- pristine Cu(100), surface Cu atom (bonded to 8 Cu, and to Cl of the adsorbate; 0.1 Å above the adsorbate-free surface's top heavy atom) beside intact adsorbed SiMe3Cl, coverage 0.99 per nm²: r2SCAN on r2SCAN+rVV10 geometries Cu Bader charge (ground state) 0.10 e, Bader atomic charge q(Cu) in the core-hole final state, hole charge counted 0.58 e